First-principles data

hexagonal Ti4GeN3 [P63/mmc], carbon replacing nitrogen (CN) (site 1 of 2), 16.7% C doping by DFT (PBEsol) -> density of electronic states g(E) within roughly 0.4 eV on either side of the Fermi level 0.403 states/eV per atom
Ir2Pt [P-3m1], Ni substituting for Pt, 1 in 9 by r2SCAN meta-GGA -> density of electronic states g(E) within roughly 0.4 eV on either side of the Fermi level 1.125 states/eV per atom
tetragonal MgSc2Ru4Al [P4/mmm], silicon replacing aluminum (SiAl), substitution level 1/4 by HSE03 -> density of electronic states g(E) within roughly 0.4 eV on either side of the Fermi level 0.737 states/eV per atom
D019 Ti3In [P63/mmc], zinc replacing indium (ZnIn), substitution level 1/6 by HSE12s -> density of electronic states g(E) within roughly 0.4 eV on either side of the Fermi level 0.802 states/eV per atom
rhombohedral BaMgPdZn [R3m], calcium replacing magnesium (CaMg), substitution level 1/8 by HSE06 hybrid DFT -> density of electronic states g(E) within roughly 0.4 eV on either side of the Fermi level 0.476 states/eV per atom
hexagonal Ni3In [P63/mmc], arsenic replacing nickel (AsNi), substitution level 1/18 by HSE06 hybrid DFT -> density of electronic states g(E) within roughly 0.4 eV on either side of the Fermi level 0.328 states/eV per atom, near-EF spin polarization -16.65 %, maximum site-projected spin moment 0.810 Bohr magnetons
tetragonal Mg12In3Bi [P4/mmm], neutral carbon interstitial (C_i), 32-atom supercell by vdW-DF3-opt2 (remark: doubtful) -> density of electronic states g(E) within roughly 0.4 eV on either side of the Fermi level 0.391 states/eV per atom
tetragonal Hf4SnGe [P4/mcc], aluminum replacing germanium (AlGe), 25% Al doping by HSE03 -> density of electronic states g(E) within roughly 0.4 eV on either side of the Fermi level 0.398 states/eV per atom
tetragonal AgCu5P [P4/mmm] by vdW-DF2 -> density of electronic states g(E) within roughly 0.4 eV on either side of the Fermi level 0.328 states/eV per atom
Nb3Si2 [P4/mbm], Mn substituting for Si, 1 in 12 by HSEsol -> density of electronic states g(E) within roughly 0.4 eV on either side of the Fermi level 0.420 states/eV per atom, near-EF spin polarization -12.46 %, total spin magnetic moment of the cell 3.198 Bohr magnetons, maximum site-projected spin moment 3.697 Bohr magnetons
6H-BaRuO3 [P63/mmc], arsenic replacing oxygen (AsO) (site 1 of 2), substitution level 1/18 by DFT-LDA -> density of electronic states g(E) within roughly 0.4 eV on either side of the Fermi level 0.662 states/eV per atom
tetragonal Ca2ZnNAs [P4/mmm] by r2SCAN meta-GGA -> density of electronic states g(E) within roughly 0.4 eV on either side of the Fermi level 0.092 states/eV per atom
BaLa2Se3 [P-3m1], neutral La-on-Ba antisite, 24-atom cell by r2SCAN+D4 -> density of electronic states g(E) within roughly 0.4 eV on either side of the Fermi level 0.533 states/eV per atom
HfPdCuIn [F-43m] by MS-B86bl -> density of electronic states g(E) within roughly 0.4 eV on either side of the Fermi level 0.384 states/eV per atom
orthorhombic Sr8MgIn2 [Immm] by TM -> density of electronic states g(E) within roughly 0.4 eV on either side of the Fermi level 0.920 states/eV per atom
tetragonal Mg3IrAu2 [P4/mmm], zinc replacing magnesium (ZnMg) (next to 4 Au, 4 Ir and 6 Mg), substitution level 1/12 by DFT (PBEsol) -> density of electronic states g(E) within roughly 0.4 eV on either side of the Fermi level 0.303 states/eV per atom
Ni3AgIn2 [P-6m2] by BEEF-vdW -> density of electronic states g(E) within roughly 0.4 eV on either side of the Fermi level 0.722 states/eV per atom
trigonal CsNaCd2Sb2 [P-3m1], germanium replacing antimony (GeSb), substitution level 1/8 by HSEsol -> density of electronic states g(E) within roughly 0.4 eV on either side of the Fermi level 0.217 states/eV per atom
orthorhombic TiTa5NiPt [Pmm2] by DFT (PBEsol) -> density of electronic states g(E) within roughly 0.4 eV on either side of the Fermi level 0.766 states/eV per atom, G_Hill 107.6 GPa, modulus of elasticity (Hill average) 277.7 GPa, highest phonon frequency at q = 0 for the cell used in the calculation 346.2 cm-1, E_mix (ref. TiTa5Pt2 and TiTa5Ni2, both P-4m2) 2.795 meV atom⁻¹, Poisson's ratio from the Hill-averaged bulk and shear moduli 0.291
tetragonal La2Ni2GeSi [P4mm], zinc replacing silicon (ZnSi), substitution level 1/4 by DFT-LDA -> density of electronic states g(E) within roughly 0.4 eV on either side of the Fermi level 0.784 states/eV per atom
orthorhombic RhIn5 [Pmma], silver replacing indium (AgIn) (site 1 of 4), substitution level 1/20 by HSE06 hybrid DFT -> density of electronic states g(E) within roughly 0.4 eV on either side of the Fermi level 0.309 states/eV per atom
tetragonal PdAuSn4 [P4/mmm], cadmium replacing tin (CdSn), 25% Cd doping by vdW-DF -> density of electronic states g(E) within roughly 0.4 eV on either side of the Fermi level 0.425 states/eV per atom
rhombohedral Zr6ON3 [R3] by DFT (PBEsol) -> density of electronic states g(E) within roughly 0.4 eV on either side of the Fermi level 0.431 states/eV per atom, E_mix (ref. Zr3O2 and Zr3N2, both R-3c) -15.26 meV atom⁻¹
monoclinic Y4Ru4Ga [C2/m] by HSEsol -> density of electronic states g(E) within roughly 0.4 eV on either side of the Fermi level 0.548 states/eV per atom
rhombohedral Zr3S2Te4 [R3] by SOGGA11 -> density of electronic states g(E) within roughly 0.4 eV on either side of the Fermi level 0.245 states/eV per atom
trigonal NbSnS2Se2 [P-3m1], neutral selenium monovacancy (VSe), 24-atom supercell by MS1 -> density of electronic states g(E) within roughly 0.4 eV on either side of the Fermi level 0.230 states/eV per atom
Ca2AuCu [P4/mmm] by HSE06 hybrid DFT -> density of electronic states g(E) within roughly 0.4 eV on either side of the Fermi level 0.572 states/eV per atom
hexagonal Zr2CrTi3 [P63/mmc] by TM -> density of electronic states g(E) within roughly 0.4 eV on either side of the Fermi level 1.411 states/eV per atom
Ti4C3Bi [R-3m] by DFT (PBEsol) (remark: doubtful: the average over energy may be far from the value at the Fermi level itself, and can even change the other way) -> density of electronic states g(E) within roughly 0.4 eV on either side of the Fermi level 0.557 states/eV per atom
tetragonal La2Au3ZnGa4 [P-4m2], neutral hydrogen interstitial (H_i), 30-atom supercell by HSE06 hybrid DFT -> density of electronic states g(E) within roughly 0.4 eV on either side of the Fermi level 0.348 states/eV per atom
NiRhAgCu3 [I4/mmm] by DFT (PBEsol) -> density of electronic states g(E) within roughly 0.4 eV on either side of the Fermi level 1.110 states/eV per atom, near-EF spin polarization -18.47 %, maximum site-projected spin moment 0.377 Bohr magnetons, E_mix (ref. Rh2AgCu3 and Ni2AgCu3, both P4/mmm) 4.820 meV atom⁻¹
tetragonal TaNbW6 [P4/mmm], neutral antisite niobium on the tantalum sublattice (NbTa), 32-atom supercell by DFT (PBEsol) -> density of electronic states g(E) within roughly 0.4 eV on either side of the Fermi level 0.410 states/eV per atom